DFT results

compound, space group, system, functional, remark, axial hyperfine parameter b of ⁹¹Zr (defined by A∥ = a + 2b) [MHz]
monoclinic ZrO2, P21/c, "C on O's site next to a vacancy of O, charge -1, spin 1/2, on the O site with 4 Zr at a mean 2.21 Å and the O site with 3 Zr at a mean 2.09 Å, about C1 symmetry, nucleus: Zr with 7 O at 2.06 to 2.28 Å, 3.39 Å from the atom with the most spin", r2SCAN on HSE06 geometries, "hardly checked against measurements for such a metal; the orbital term is left out, and may be large; the isotropic part lacks core polarization; in a test radical the isotropic part was over 25% off the all-electron value", -0.43